DFT results

Within DFT (r2SCAN), alumina in R-3c, No. 167 (corundum lattice, compressive loading in the [0001] direction, remaining stresses relaxed to zero) is found to have a volume change (at 0.8% compressive strain) of -0.5 %, a volume change (at 2% compressive strain) of -1.2 %, a volume change (at 4% compressive strain) of -2.4 %, a volume change (at 6% compressive strain) of -3.6 %, a volume change (at 8% compressive strain) of -4.7 % and a volume change (at 10% compressive strain) of -5.8 %.

purple plague in Fm-3m, No. 225 (cubic fluorite phase, [100] tensile loading, zero lateral and shear stresses) was studied in DFT (r2SCAN) (remark: past the first instability in r2SCAN), where its volume change (at 32.5% tensile strain) equals 10.4 %, its volume change (at 35% tensile strain) equals 11.5 %, its volume change (at 37.5% tensile strain) equals 12.5 % and its volume change (at 40% tensile strain) equals 13.3 %.

Ordered Ga-for-Al substitution (1 per 4 Al sites) in aluminum nitride in P63mc, No. 186 (wurtzite, charge-neutral Al3GaN4 cell, space group P3m1, Ga occupying entire (0001) planes, (10-10)[-12-10] shear with all other stress components relaxed) was studied in DFT (r2SCAN), where its volume change (at 21% shear strain) equals -1.8 %, its volume change (at 24.5% shear strain) equals -2.7 %, its volume change (at 26.2% shear strain) equals -3.2 % and its volume change (at 28% shear strain) equals -3.9 %.

Within DFT (r2SCAN), germanium in Fd-3m, No. 227 (uniaxial strain εzz, z ⊥ (100), εxx = εyy = εxy = 0) is found to have a volume change (at 18% tensile strain) of 18.0 %, a volume change (at 21% tensile strain) of 21.0 %, a volume change (at 24% tensile strain) of 24.0 %, a volume change (at 27% tensile strain) of 27.0 %, a volume change (at 30% tensile strain) of 30.0 % and a volume change (at 33% tensile strain) of 33.0 %.

Within DFT (r2SCAN), gallium nitride in P63mc, No. 186 (B4 structure, compression ∥ [2-1-10], uniaxial stress state) is found to have a volume change (at 12% compressive strain) of -7.2 % and a volume change (at 14% compressive strain) of -8.7 %.

NiAl in Pm-3m (under a constant hydrostatic pressure of 4 GPa, in tension along [100], other stresses relaxed, stress and strain counted from the hydrostatic state) was studied in DFT (r2SCAN) (remark: past the first instability in r2SCAN), where its volume change (at 70% tensile strain) equals 30.6 %.

Within DFT (r2SCAN), silicon in Fd-3m, No. 227 (under uniaxial compression along [100], all other stress components relaxed) is found to have a volume change (at 12% compressive strain) of -4.8 %, a volume change (at 14% compressive strain) of -5.5 %, a volume change (at 16% compressive strain) of -6.2 %, a volume change (at 18% compressive strain) of -6.9 %, a volume change (at 20% compressive strain) of -7.7 % and a volume change (at 22% compressive strain) of -8.6 %.

C in Fd-3m (under a constant hydrostatic pressure of 4 GPa, in tension along [111], other stresses relaxed, stress and strain counted from the hydrostatic state) was studied in DFT (r2SCAN), where its volume change (at 13.2% tensile strain) equals 12.0 %, its volume change (at 13.8% tensile strain) equals 12.5 %, its volume change (at 14.4% tensile strain) equals 13.0 % and its volume change (at 15% tensile strain) equals 13.4 %.